Calculated properties

Within DFT (r2SCAN), SnGe2Si in I212121, #24 is found to have a volume of 24.8 Å³ per atom.
Within MACE-MPA-0 (machine-learned potential), Cu3Au-type Ag3Au is found to have a polycrystalline shear modulus in the Voigt-Reuss-Hill approximation of 27.19 GPa, a Hill-averaged Young's modulus of 74.22 GPa, an ω_max(Γ) of the simulation cell of 143.6 cm⁻¹, an enthalpy of mixing ΔH_mix with respect to pure Fm-3m silver and Fm-3m gold of -42.72 meV atom⁻¹, a Poisson's ratio (Voigt–Reuss–Hill average) of 0.365 and a longitudinal wave speed cL in a polycrystal of 3.259 km s⁻¹.
Within WC, a (110)-oriented CsCl-type caesium bromide surface in Pm-3m, #221 (15.0 Å film) (remark: doubtful: it includes the strain energy of another functional's geometry) is found to have a specific surface energy of 0.14 J/m^2.
Within DFT (PBEsol), a (10-11)-oriented magnesium metasilicate ilmenite surface (7.9 Å film) (remark: doubtful: it includes the strain energy of another functional's geometry) is found to have a specific surface energy of 1.78 J/m^2.
a (010)-oriented Co2AsSb surface in Cm, #8 (5.5 Å film) was studied in DFT (r2SCAN), where its D(E) averaged from about 0.2 eV below to about 0.2 eV above EF equals 1.016 states/eV per atom.
a (100)-oriented LaNiBN surface in P4/nmm, #129 (7.4 Å film) was studied in DFT (r2SCAN), where its workfunction equals 2.93 eV.
Within rev-vdW-DF2, a sheet of α-titanous chloride (2 layers) is found to have an energy of cleavage of 0.24 J/m^2.
Within DFT (PBEsol), Mn substituting for Li (next to 1 Cd, 10 Li and 3 Zn) in Li6CdZn in R-3m (1 in 24) is found to have a D(E) averaged from about 0.4 eV below to about 0.4 eV above EF of 0.459 states/eV per atom, a spin polarisation in the vicinity of the Fermi level of -11.75 %, a total magnetic moment per cell of 3.966 μ_B and a maximum site-projected spin moment of 3.699 μ_B.